[TM] (1 0 0) Ca2MgRh2 surface [#127], 10.4 Å thin film (remark: doubtful: it includes the strain energy of another functional's geometry): γ_surf = 1.32 J m⁻²
[LDA] (10-11) Au2Sn3 surface [#167], 8.8 Å thin film (remark: doubtful: it includes the strain energy of another functional's geometry): γ_surf = 0.64 J m⁻²
[r²SCAN] PbCdZn2Se4 [I-4], (100) surface, 12.2 Å film (remark: doubtful: the cells may differ in a second way, such as a distortion that only some of them made, so their differences needn't come from the stated change): γ_surf = 0.56 J m⁻²
[r²SCAN] (11-20) LiAuH2 surface [#166], 4.7 Å thin film: γ_surf = 0.40 J m⁻²
[PET-OMat-S+D3(BJ) (machine-learned potential)] (1 1 0) zircon-type DyVO4 surface, 7.6 Å thin film: γ_surf = 1.02 J m⁻²
[HSE06] (0 1 0) LaYNiCu surface [#38], 5.6 Å thin film (remark: doubtful: it includes the strain energy of another functional's geometry): γ_surf = 1.09 J m⁻²
[r²SCAN] (1 1 0) Mo4Cr5 surface [#139], 12.6 Å thin film: γ_surf = 2.90 J m⁻²
[LDA] (1 1 0) Ta5W4Cu surface [#123], 4.5 Å thin film (remark: doubtful: it includes the strain energy of another functional's geometry): γ_surf = 3.22 J m⁻²
[PBEsol] (0 1 0) ordered In0.8Ga0.2P0.8As0.2 surface [#44], 8.2 Å thin film: γ_surf = 0.66 J m⁻²
[PBEsol] (1 1 0) In3P2Sb surface [#36], 8.4 Å thin film: γ_surf = 0.47 J m⁻²
[LDA] (1 0 0) Sb2Te3 surface [#43], 9.9 Å thin film: γ_surf = 0.45 J m⁻²
[SCAN+rVV10] LaYAuZn [P4mm], (110) surface, 7.7 Å film (remark: doubtful: it includes the strain energy of another functional's geometry): γ_surf = 1.12 J m⁻²
[r²SCAN] (0 1 0) ordered Mg0.2Hg0.8Te surface [#160], 4.6 Å thin film: γ_surf = 0.16 J m⁻²
[PBEsol] (11-20) Zr4ZnInC2 surface [#187], 6.6 Å thin film: γ_surf = 1.94 J m⁻²
[HSE06] (1 0 1) CaZn4Al2 surface [#139], 12.3 Å thin film (remark: doubtful: it includes the strain energy of another functional's geometry): γ_surf = 0.78 J m⁻²
[r2SCAN+SOC] (11-20) CaPtAs surface [#187], 6.3 Å thin film (remark: doubtful: it includes the strain energy of another functional's geometry): γ_surf = 1.10 J m⁻²